Simulation summary

Q: What does r²SCAN ΔSCF on r²SCAN+rVV10 geometries give for a surface Cu atom (bonded to 9 Cu, and to Cl of the adsorbate; 0.2 Å above the adsorbate-free surface's top heavy atom; one of 2 alike) beside intact adsorbed ZnCl2 on bare Cu(111) (coverage 1.14 per nm²) (remark: its lab check passed, but had no case like this; at best metastable, as a reacted form is lower)?
A: The Cu 2p3/2 XPS peak position on a Fermi-referenced binding-energy scale calibrated with one measured line is 932.48 eV, the Cu 2p3/2 chemical shift referenced to the substrate's own Cu 2p3/2 line is -0.33 eV, the initial-state contribution to the Cu 2p3/2 core-level shift relative to the substrate peak is -0.38 eV and the ΔBE_final(Cu 2p3/2) vs. substrate peak is 0.05 eV.